[r²SCAN] low-density amorphous structure of InGaZnO4 at 5.24 grams per cubic centimetre, Zn atom (bonded to 4 O; 3.37 Å from the defect) at an O vacancy holding one H (charge +1; as H on metal; the missing O was bonded to 2 Ga and 1 Zn; nearest metals Ga at 1.7 Å, Ga at 1.8 Å, Zn at 3.4 Å, Ga at 3.9 Å and In at 3.9 Å) (remark: not checked against measurements; a learned potential made the glass; without the cell's charged background, about 0.2 eV higher per unit of positive charge; with the core hole its sign may differ): initial-state Zn 1s binding-energy shift (relative to its element's mean in the defect-free film) = -0.17 eV, initial-state Zn 1s binding-energy shift (relative to the same atom without the defect) = -0.09 eV
[r²SCAN] amorphous In-Ga-Zn oxide (In:Ga:Zn = 1:1:2), Zn atom (bonded to 5 O; to 4 O without the defect; 3.99 Å from the defect) at interstitial H (charge -1; as H on metal; nearest metals Ga at 1.6 Å, Zn at 1.9 Å, Zn at 2.3 Å, In at 3.0 Å and Zn at 3.2 Å) (remark: not checked against measurements; a learned potential made the glass; usually not the lowest form at this charge; includes a lasting rearrangement of the glass; without the cell's charged background, about 0.2 eV higher per unit of positive charge; with the core hole its sign may differ): initial-state Zn 1s binding-energy shift (relative to its element's mean in the defect-free film) = 0.04 eV, initial-state Zn 1s binding-energy shift (relative to the same atom without the defect) = -0.12 eV
[r²SCAN] amorphous In-Zn oxide (In:Zn = 1:3), Zn atom (bonded to 4 O; 3.68 Å from the defect) at interstitial H (charge -1; as a hydroxyl; nearest metals In at 2.4 Å, Zn at 2.5 Å, Zn at 2.6 Å, Zn at 2.8 Å and Zn at 2.9 Å) (remark: not checked against measurements; a learned potential made the glass; it may ionize in a larger cell; metals trap two of the electrons, and in HSE06 such forms are almost never as stable as charge +1; includes a lasting rearrangement of the glass; without the cell's charged background, about 0.2 eV higher per unit of positive charge; with the core hole its sign may differ): initial-state Zn 1s binding-energy shift (relative to its element's mean in the defect-free film) = 0.12 eV, initial-state Zn 1s binding-energy shift (relative to the same atom without the defect) = 0.03 eV
[r²SCAN] amorphous indium gallium zinc oxide with an atomic ratio of In:Ga:Zn = 1:1:4, Zn atom (bonded to 4 O; 3.26 Å from the defect) at interstitial H (charge -1; as a hydroxyl; nearest metals Zn at 2.2 Å, Zn at 2.7 Å, In at 2.7 Å, Zn at 2.7 Å and Zn at 2.8 Å) (remark: not checked against measurements; a learned potential made the glass; it may ionize in a larger cell; metals trap two of the electrons, and in HSE06 such forms are almost never as stable as charge +1; without the cell's charged background, about 0.2 eV higher per unit of positive charge; with the core hole its sign may differ): initial-state Zn 1s binding-energy shift (relative to its element's mean in the defect-free film) = -0.42 eV, initial-state Zn 1s binding-energy shift (relative to the same atom without the defect) = -0.27 eV
[r²SCAN] amorphous In-Zn oxide (In:Zn = 1:5), Zn atom (bonded to 4 O; 3.83 Å from the defect) at an O vacancy (charge +2; the missing O was bonded to 4 Zn; nearest metals Zn at 2.1 Å, Zn at 2.5 Å, Zn at 2.6 Å, Zn at 2.7 Å and Zn at 3.7 Å) (remark: not checked against measurements; a learned potential made the glass; includes a lasting rearrangement of the glass; without the cell's charged background, about 0.2 eV higher per unit of positive charge; with the core hole its sign may differ): initial-state Zn 1s binding-energy shift (relative to its element's mean in the defect-free film) = 0.27 eV, initial-state Zn 1s binding-energy shift (relative to the same atom without the defect) = 0.20 eV
[r²SCAN] amorphous indium gallium zinc oxide with an atomic ratio of In:Ga:Zn = 5:1:6, Zn atom (bonded to 4 O; 3.00 Å from the defect) at an O vacancy (charge 0; the missing O was bonded to 1 In and 3 Zn; nearest metals In at 1.5 Å, Zn at 1.8 Å, Zn at 1.9 Å, Zn at 2.6 Å and Zn at 3.0 Å) (remark: not checked against measurements; a learned potential made the glass; with the core hole its sign may differ): initial-state Zn 1s binding-energy shift (relative to its element's mean in the defect-free film) = 0.12 eV, initial-state Zn 1s binding-energy shift (relative to the same atom without the defect) = 0.12 eV
[r²SCAN] amorphous indium gallium zinc oxide with an atomic ratio of In:Ga:Zn = 2:1:1, Zn atom (bonded to 4 O; 2.15 Å from the defect) at an O vacancy holding one H (charge -1; as H on metal; the missing O was bonded to 1 Ga and 2 Zn; nearest metals Zn at 1.6 Å, Ga at 1.6 Å, Zn at 2.2 Å, Zn at 2.6 Å and In at 3.3 Å) (remark: not checked against measurements; a learned potential made the glass; the structure isn't a minimum in HSE06; it may ionize in a larger cell; metals trap two of the electrons, and in HSE06 such forms are almost never as stable as charge +1; without the cell's charged background, about 0.2 eV higher per unit of positive charge; with the core hole its sign may differ): initial-state Zn 1s binding-energy shift (relative to its element's mean in the defect-free film) = -0.01 eV, initial-state Zn 1s binding-energy shift (relative to the same atom without the defect) = -0.01 eV
[r²SCAN] Ga-Zn-O in the amorphous phase (Ga:Zn at. ratio 1:1), Zn atom (bonded to 4 O; 3.19 Å from the defect) at interstitial H (charge +1; as a hydroxyl; nearest metals Zn at 2.4 Å, Zn at 2.4 Å, Zn at 2.5 Å, Ga at 2.6 Å and Ga at 2.7 Å) (remark: not checked against measurements; a learned potential made the glass; includes a lasting rearrangement of the glass; without the cell's charged background, about 0.2 eV higher per unit of positive charge; with the core hole its sign may differ): initial-state Zn 1s binding-energy shift (relative to its element's mean in the defect-free film) = -0.11 eV, initial-state Zn 1s binding-energy shift (relative to the same atom without the defect) = 0.04 eV
[r²SCAN] amorphous In-Ga-Zn oxide (In:Ga:Zn = 1:3:6), Zn atom (bonded to 4 O; 3.03 Å from the defect) at an O vacancy (charge 0; the missing O was bonded to 2 Ga and 1 Zn; nearest metals Ga at 1.3 Å, Ga at 1.3 Å, Zn at 3.0 Å, Zn at 3.0 Å and Zn at 3.5 Å) (remark: not checked against measurements; a learned potential made the glass; includes a lasting rearrangement of the glass; with the core hole its sign may differ): initial-state Zn 1s binding-energy shift (relative to its element's mean in the defect-free film) = -0.02 eV, initial-state Zn 1s binding-energy shift (relative to the same atom without the defect) = -0.08 eV